Computed values

Crystal & Symmetry & System & Theory & Remark & ΔE relative to the Fm$\bar{3}$m configuration [meV atom⁻¹] \\
\hline
Sr$_{2}$AlNbO$_{6}$ & P4/mmm & P4/mmm ordering, 67% unlike pairs & revTPSS & doubtful: it includes the strain energy of another functional's geometry & 48.81 \\
TiCu$_{2}$Al & P4/mmm & P4/mmm ordering, 67% unlike pairs & SevenNet-l3i5 (machine-learned potential) & - & 103.2 \\
MnFe$_{2}$Si & P4$_{2}$/mmc & - & optPBE-vdW & doubtful: it includes the strain energy of another functional's geometry & 87.95 \\
Co$_{2}$MnGa & P4/mmm & P4/mmm ordering, 33% unlike pairs & RPA@PBEsol & doubtful: it includes the strain energy of another functional's geometry & 57.77 \\
Ir$_{2}$ZnAl & Pm$\bar{3}$m & - & DFT-LDA & doubtful: it includes the strain energy of another functional's geometry & -5.259 \\
ScAgIn$_{2}$ & P4/mmm & P4/mmm ordering, 67% unlike pairs & MACE-MPA-0 (machine-learned potential) & doubtful: the cells may differ in a second way, such as a distortion that only some of them made, so their differences needn't come from the stated change & -108.3 \\
MgNi$_{2}$Ga & P4/mmm & - & DFT-LDA & doubtful: it includes the strain energy of another functional's geometry & -1.170 \\
Ba$_{2}$InBiO$_{6}$ & P4/mmm & P4/mmm ordering, 33% unlike pairs & HSE06 hybrid DFT & doubtful: it includes the strain energy of another functional's geometry & 28.90 \\
HfCo$_{2}$Sn & P4$_{2}$/mmc & - & r2SCAN meta-GGA & doubtful: it includes the strain energy of another functional's geometry & 203.0 \\
Pb$_{2}$AlTaO$_{6}$ & P4/mmm & P4/mmm ordering, 33% unlike pairs & DFT (PBEsol) & - & 8.983 \\
Ti$_{2}$MnFe & P4/mmm & P4/mmm ordering, 67% unlike pairs & DFT (PBEsol) & - & -3.138 \\
CrTaF6 & P4/mmm & P4/mmm order with 67% unlike pairs & SevenNet-l3i5 (machine-learned potential) & - & 93.85 \\